Compound & Space group & Functional & Result \\
\hline
lithium lanthanum double tungstate & I-4, #82 & PBEsol & lattice constant a 5.297 Å; lattice constant c 11.26 Å; density 6.745 g/cm³; mean distance to the nearest neighbour 1.907 Å; shortest distance from W to its first shell of neighbours 1.799 Å; longest distance from W to its first shell of neighbours 1.804 Å \\
PdNiGe2 & Pmn21, #31 & PBEsol & lattice constant a 3.519 Å; lattice constant b 5.536 Å; lattice constant c 5.978 Å; density 8.850 g/cm³; mean distance to the nearest neighbour 2.406 Å \\